Crystal	Case	Theory	Remark	Outward translational energy of desorbed MoF (estimated, 8.575 eV recoil) [eV]	Outward translational energy of desorbed MoF (estimated, 8.91 eV recoil) [eV]	Outward translational energy of desorbed MoF (estimated, 9.619 eV recoil) [eV]	Outward translational energy of desorbed MoF (estimated, 11.21 eV recoil) [eV]
clean Mo(100) + 7.6 F/nm²	recoil ejection of MoF from the surface, outward kick normal to the surface on all of MoF including shared ligands, 9 Mo-Mo, 1 Mo-F, 1 F-Mo bonds to the surface, Mo 1.52 Å below the highest atom, A = 0.79 nm², T = 0 K	r2SCAN molecular dynamics	not checked against measurements	0.41	0.95	1.58	3.27